Simulation summary

| Crystal | Symmetry | Functional | Remark | Result |
|---|---|---|---|---|
| Bi3Ge2O10Sb | P1 | DFT (PBEsol) | doubtful: two programs disagree under PBEsol | hole effective mass (harmonic mean over directions) 2.462 m0 |
| Al2InP2Sb | I-4m2 | DFT (LDA) | - | hole effective mass (harmonic mean over directions) 0.212 m0; polycrystalline shear modulus in the Voigt-Reuss-Hill approximation 37.75 GPa; Young's modulus (Voigt–Reuss–Hill average) 96.06 GPa; elastic stiffness coefficient c11 129.1 GPa; elastic stiffness coefficient c12 29.36 GPa |
| HgZnSe2 | Pmc21 | HLE17 | - | hole effective mass (harmonic mean over directions) 0.240 m0 |
| BaTiP2O8 | P-3m1 | r2SCAN+D3(BJ) | doubtful | hole effective mass (harmonic mean over directions) 2.215 m0 |
| S6SrTa2 | P-31m | hybrid DFT (HSE06) | - | hole effective mass (harmonic mean over directions) 0.652 m0 |
| BiBr6MgTl | P312 | WC | - | hole effective mass (harmonic mean over directions) 2.442 m0 |
| BaITe | Immm | PBEsol+D3 | doubtful | hole effective mass (harmonic mean over directions) 1.300 m0 |
| CsRbS4Y2 | P-6m2 | DFT (r2SCAN) | - | hole effective mass (harmonic mean over directions) 0.820 m0 |